Computed values

## CsReCl<sub>6</sub> [#148], (11-20) slab, 9.3 Å thick film
HSE12s results
largest atomic spin magnetic moment: 1.423 μ_B

## Sr<sub>2</sub>CuGe<sub>2</sub>O<sub>7</sub> [#113], (1 0 0) slab, 8.3 Å thick film
r2SCAN+D3(BJ) results
largest atomic spin magnetic moment: 0.575 μ_B

## Ta2WVS8 [P-6m2, #187], Bi-on-Ta substitution (Bi(Ta)), sublattice concentration 1/6
HISS results
largest atomic spin magnetic moment: 1.249 μ_B

## NiAlS<sub>2</sub> [#122], (1 1 0) slab, 5.5 Å thick film
HSE06 results
largest atomic spin magnetic moment: 0.976 μ_B

## Al2MnO8W [Cmmm]
PBEsol results
largest atomic spin magnetic moment: 2.450 μ_B

## Cs<sub>2</sub>MoOBr<sub>5</sub> [#107], (1 0 0) slab, 15.0 Å thick film
HISS results
largest atomic spin magnetic moment: 0.506 μ_B

## RbNaCuP [#11], neutral vacant phosphorus site (VP), 32 atoms per supercell
TASK results
remark: doubtful: the result may have an error that comes from the set-up or the analysis
largest atomic spin magnetic moment: 0.014 μ_B

## LaCoNiP2 [I-4m2], (100) surface, 5.7 Å film
BEEF-vdW results
remark: doubtful
largest atomic spin magnetic moment: 0.000 μ_B